Calculated properties

C18H10Cl2O2S2 (space group P-1), at 1 GPa by LDA (remark: doubtful) => electron effective mass 5.31 electron masses
SnZnRb2Te4 (space group I-42m) by HSE => electron effective mass 0.36 electron masses
Na2CsAs (space group R-3m) by HSEsol => electron effective mass 0.13 electron masses
Sc2S2Se (space group Immm), shear strain of +4.5% between the [001] and [100] directions by r²SCAN => electron effective mass 0.49 electron masses
SnCdPb2Se4 (space group P3m1) by r²SCAN => electron effective mass 0.42 electron masses
ZrSiC2 (space group P3m1) by GGA-PBEsol => electron effective mass 0.30 electron masses
VK3Te4 (space group I-43m) by vdW-DF3-opt2 => electron effective mass 0.65 electron masses
CdBa3O4 (space group Cmmm), lattice parameters set to Ba3SrO4 values by GGA-PBEsol => electron effective mass 0.30 electron masses
CH3F2NOS (space group P-1), at a pressure of 1 GPa by r2SCAN+D4 => electron effective mass 1.07 electron masses
Mn2SrF6 (space group P-31m) by mBJ (remark: doubtful) => electron effective mass 6.51 electron masses
C4H10F4GeS2 (space group P21/c), at 3 GPa by rVV10 (remark: doubtful: two programs disagree under rVV10) => electron effective mass 3.57 electron masses
COS (space group R3m) by TASK (remark: doubtful) => electron effective mass 3.11 electron masses
C5FeO5 (space group C2/c), at a pressure of 1 GPa by r2SCAN+rVV10 => electron effective mass 3.52 electron masses
GaCsTe2 (space group Ama2) by HLE17 => electron effective mass 1.14 electron masses
LuY2La3O9 (space group P3m1), biaxial ε∥ = -0.75%, (10-10) plane by GGA-PBEsol (remark: doubtful) => electron effective mass 2.00 electron masses
BaCa5Ir2O12 (space group P1) by r²SCAN (remark: doubtful) => electron effective mass 1.45 electron masses
Bi2SrO4 (space group C2/m) by rev-vdW-DF2 => electron effective mass 0.45 electron masses
beta-Al2TiO5 (space group Cmcm), +1% uniaxial strain along [001] by TASK => electron effective mass 2.52 electron masses
ZrSSe (space group Pmn21) by LDA => electron effective mass 0.55 electron masses
Pb3CdS3Se (space group Pmmm) by r²SCAN => electron effective mass 0.31 electron masses
CdI3 (space group C2), biaxial ε∥ = +2.4%, (100) plane by GGA-PBEsol (remark: doubtful) => electron effective mass 0.69 electron masses
ordered AlP0.75As0.25 (space group R3m), lattice parameters set to Ga4P3As values by LDA => electron effective mass 0.31 electron masses
As3SeS2Cl3 (space group P1), P1 order with 53% unlike pairs by rVV10 => electron effective mass 0.42 electron masses
Sr10N4SeS3 (space group P1) by r2SCAN+D3(BJ) => electron effective mass 0.31 electron masses